Calculated properties

r²SCAN predicts that CeNiP [P6<sub>3</sub>/mmc] has a lightness (L*) of 74, a CIELAB a* (+ red, − green) of -3, a b* value of 6 and a chroma in the CIE L*a*b* colour space of 6.
r²SCAN predicts that B2 PdBe [Pm-3m] has a lightness (L*) of 78, a CIELAB a* (+ red, − green) of 4, a b* value of 8 and a chroma in the CIE L*a*b* colour space of 9.
r²SCAN predicts that GdCd<sub>2</sub> [P6/mmm] has a lightness (L*) of 78, a CIELAB a* (+ red, − green) of 2, a b* value of 11 and a chroma in the CIE L*a*b* colour space of 11.
r²SCAN predicts that SrCuIn [P2<sub>1</sub>/m] has a lightness (L*) of 77, a CIELAB a* (+ red, − green) of 5, a b* value of 2 and a chroma in the CIE L*a*b* colour space of 5.
r²SCAN predicts that CaCu<sub>2</sub> [C2/m] has a lightness (L*) of 79, a CIELAB a* (+ red, − green) of 3, a b* value of 5 and a chroma in the CIE L*a*b* colour space of 6.
r²SCAN predicts that CaNi<sub>2</sub>SiAs [I4mm] has a lightness (L*) of 67, a CIELAB a* (+ red, − green) of 1, a b* value of -5 and a chroma in the CIE L*a*b* colour space of 6.
r²SCAN gives Y<sub>3</sub>Mg<sub>3</sub>PdCuAg [P-6] a lightness (L*) of 84, a CIELAB a* (+ red, − green) of -3, a b* value of 10 and a chroma in the CIE L*a*b* colour space of 10.
r²SCAN gives SrCa<sub>2</sub>Cu<sub>6</sub> [P6/mmm] a lightness (L*) of 79, a CIELAB a* (+ red, − green) of 0.00, a b* value of 3 and a chroma in the CIE L*a*b* colour space of 3.